Computed values

Ba3Nb4O12 [Im-3m], spin-orbit: if heavy
functional: anisotropic Eliashberg theory in r²SCAN
superconducting transition temperature from anisotropic Eliashberg theory in r2SCAN, including any correction for spin-orbit coupling: 0.0 K

orthorhombic Mg2CoB6 [Pmma, No. 51], spin-orbit: if heavy
functional: anisotropic Eliashberg theory in r²SCAN
superconducting transition temperature from anisotropic Eliashberg theory in r2SCAN, including any correction for spin-orbit coupling: 0.0 K

hexagonal MgMoB4 [P6/mmm, No. 191], spin-orbit: if heavy
functional: anisotropic Eliashberg theory in r²SCAN
superconducting transition temperature from anisotropic Eliashberg theory in r2SCAN, including any correction for spin-orbit coupling: 0.2 K

rhombohedral Zr2BSe [R-3m, No. 166], spin-orbit: if heavy
functional: anisotropic Eliashberg theory in r²SCAN
superconducting transition temperature from anisotropic Eliashberg theory in r2SCAN, including any correction for spin-orbit coupling: 0.2 K

trigonal ScAl4Ti5N10 [P3m1, No. 156], spin-orbit: if heavy
functional: anisotropic Eliashberg theory in r²SCAN
superconducting transition temperature from anisotropic Eliashberg theory in r2SCAN, including any correction for spin-orbit coupling: 9.2 K

orthorhombic TiGe2 [Cmcm, No. 63], spin-orbit: if heavy
functional: anisotropic Eliashberg theory in r²SCAN
superconducting transition temperature from anisotropic Eliashberg theory in r2SCAN, including any correction for spin-orbit coupling: 0.0 K

orthorhombic Ca3B7C13 [Pmm2, No. 25], spin-orbit: if heavy
functional: anisotropic Eliashberg theory in r²SCAN
superconducting transition temperature from anisotropic Eliashberg theory in r2SCAN, including any correction for spin-orbit coupling: 51.8 K

rhombohedral YO [R-3m, No. 166]
functional: anisotropic Eliashberg theory in r²SCAN
superconducting transition temperature from anisotropic Eliashberg theory in r2SCAN, including any correction for spin-orbit coupling: 0.0 K

hexagonal InNb6N3 [P63/mmc, No. 194], spin-orbit: if heavy
functional: anisotropic Eliashberg theory in r²SCAN
superconducting transition temperature from anisotropic Eliashberg theory in r2SCAN, including any correction for spin-orbit coupling: 10.4 K

trigonal ZrNb2C3 [P-3m1, No. 164]
functional: anisotropic Eliashberg theory in r²SCAN
superconducting transition temperature from anisotropic Eliashberg theory in r2SCAN, including any correction for spin-orbit coupling: 8.1 K

AlB2-type MgB2 [P6/mmm, No. 191], spin-orbit: if heavy
functional: anisotropic Eliashberg theory in r²SCAN
superconducting transition temperature from anisotropic Eliashberg theory in r2SCAN, including any correction for spin-orbit coupling: 38.6 K

tetragonal Y4Se3S [P4/mmm, No. 123], spin-orbit: if heavy
functional: anisotropic Eliashberg theory in r²SCAN
superconducting transition temperature from anisotropic Eliashberg theory in r2SCAN, including any correction for spin-orbit coupling: 6.7 K

In5O2 [P-3m1], spin-orbit: if heavy
functional: anisotropic Eliashberg theory in r²SCAN
superconducting transition temperature from anisotropic Eliashberg theory in r2SCAN, including any correction for spin-orbit coupling: 4.9 K

hexagonal KC6 [P6/mmm, No. 191], spin-orbit: if heavy
functional: anisotropic Eliashberg theory in r²SCAN
superconducting transition temperature from anisotropic Eliashberg theory in r2SCAN, including any correction for spin-orbit coupling: 8.6 K

tetragonal TiNbAl2 [P4/mmm, No. 123], spin-orbit: if heavy
functional: anisotropic Eliashberg theory in r²SCAN
superconducting transition temperature from anisotropic Eliashberg theory in r2SCAN, including any correction for spin-orbit coupling: 2.4 K

rock-salt InP [Fm-3m, No. 225], spin-orbit: if heavy
functional: anisotropic Eliashberg theory in r²SCAN
superconducting transition temperature from anisotropic Eliashberg theory in r2SCAN, including any correction for spin-orbit coupling: 14.0 K

cubic GaAl3 [Pm-3m, No. 221], spin-orbit: if heavy
functional: anisotropic Eliashberg theory in r²SCAN
superconducting transition temperature from anisotropic Eliashberg theory in r2SCAN, including any correction for spin-orbit coupling: 2.0 K

Mn5Si3-type Zr5Si3 [P63/mcm]
functional: anisotropic Eliashberg theory in r²SCAN
superconducting transition temperature from anisotropic Eliashberg theory in r2SCAN, including any correction for spin-orbit coupling: 0.0 K

Nb2Mo [I4/mmm], spin-orbit: if heavy
functional: anisotropic Eliashberg theory in r²SCAN
superconducting transition temperature from anisotropic Eliashberg theory in r2SCAN, including any correction for spin-orbit coupling: 2.8 K

rhombohedral Al3B [R-3m, No. 166], spin-orbit: if heavy
functional: anisotropic Eliashberg theory in r²SCAN
superconducting transition temperature from anisotropic Eliashberg theory in r2SCAN, including any correction for spin-orbit coupling: 0.6 K

tetragonal ScNb4C4N [P4/nmm, No. 129]
functional: anisotropic Eliashberg theory in r²SCAN
superconducting transition temperature from anisotropic Eliashberg theory in r2SCAN, including any correction for spin-orbit coupling: 11.1 K

trigonal MgSc5S6 [P-3m1, No. 164], spin-orbit: if heavy
functional: anisotropic Eliashberg theory in r²SCAN
superconducting transition temperature from anisotropic Eliashberg theory in r2SCAN, including any correction for spin-orbit coupling: 6.0 K

B1 ScS, spin-orbit: if heavy
functional: anisotropic Eliashberg theory in r²SCAN
superconducting transition temperature from anisotropic Eliashberg theory in r2SCAN, including any correction for spin-orbit coupling: 8.8 K

Y3ZrO [Pm-3m]
functional: anisotropic Eliashberg theory in r²SCAN
superconducting transition temperature from anisotropic Eliashberg theory in r2SCAN, including any correction for spin-orbit coupling: 0.9 K

hexagonal NaC6 [P6/mmm, No. 191], spin-orbit: if heavy
functional: anisotropic Eliashberg theory in r²SCAN
superconducting transition temperature from anisotropic Eliashberg theory in r2SCAN, including any correction for spin-orbit coupling: 31.8 K

orthorhombic ScCoB4 [Cmmm, No. 65], spin-orbit: if heavy
functional: anisotropic Eliashberg theory in r²SCAN
superconducting transition temperature from anisotropic Eliashberg theory in r2SCAN, including any correction for spin-orbit coupling: 0.1 K

hexagonal Mo2GaB [P63/mmc, No. 194], spin-orbit: if heavy
functional: anisotropic Eliashberg theory in r²SCAN
superconducting transition temperature from anisotropic Eliashberg theory in r2SCAN, including any correction for spin-orbit coupling: 0.1 K

tetragonal Y3Ni2B2N3 [I4/mmm, No. 139], spin-orbit: if heavy
functional: anisotropic Eliashberg theory in r²SCAN
superconducting transition temperature from anisotropic Eliashberg theory in r2SCAN, including any correction for spin-orbit coupling: 1.6 K

rhombohedral Sc3O2S2 [R-3m, No. 166], spin-orbit: if heavy
functional: anisotropic Eliashberg theory in r²SCAN
superconducting transition temperature from anisotropic Eliashberg theory in r2SCAN, including any correction for spin-orbit coupling: 25.9 K

MnP-type RhGe, spin-orbit: if heavy
functional: anisotropic Eliashberg theory in r²SCAN
superconducting transition temperature from anisotropic Eliashberg theory in r2SCAN, including any correction for spin-orbit coupling: 2.6 K

monoclinic Sc5ZrN4 [C2/m, No. 12]
functional: anisotropic Eliashberg theory in r²SCAN
superconducting transition temperature from anisotropic Eliashberg theory in r2SCAN, including any correction for spin-orbit coupling: 0.0 K

hexagonal Ru2B3 [P63/mmc, No. 194], spin-orbit: if heavy
functional: anisotropic Eliashberg theory in r²SCAN
superconducting transition temperature from anisotropic Eliashberg theory in r2SCAN, including any correction for spin-orbit coupling: 0.0 K